First-principles data

Crystal	Theory	Result
GaIn[Co(CN)$_6$]2 framework	the DFT code (rVV10)	bulk modulus 35.6 GPa; H$_2$O binding energy 38.8 kJ/mol; largest cavity diameter 3.72 Å
zeolitic SiO$_2$ (framework type ITW, 12 bridging CF$_2$ units)	PBE-D4	bulk modulus 40.6 GPa; low-frequency dielectric constant 3.80; density 2.27 g cm⁻³
ZIF with magnesium centers, hydrogen at ring sites 4 and 5, and fluorine at site 2	the DFT code (rVV10)	bulk modulus 3.74 GPa; density 0.747 g cm⁻³
TON-type SiGeO4 with 12 CF2 bridges	PBE-D3	bulk modulus 31.5 GPa; low-frequency dielectric constant 4.40; density 2.74 g cm⁻³
ZIF with beryllium centers, nitrogen at ring sites 4 and 5, and chlorine at site 2	r2SCAN-D4	bulk modulus 16.9 GPa; largest cavity diameter 8.87 Å
ZIF with zinc centers, chlorine at ring sites 4 and 5, and hydrogen at site 2	PBE-D4	bulk modulus 7.46 GPa; low-frequency dielectric constant 2.37; largest cavity diameter 8.24 Å
ZIF with cadmium centers, hydrogen at ring sites 4 and 5, and chlorine at site 2	PBE-D3	bulk modulus 4.88 GPa; low-frequency dielectric constant 2.08; largest cavity diameter 12.4 Å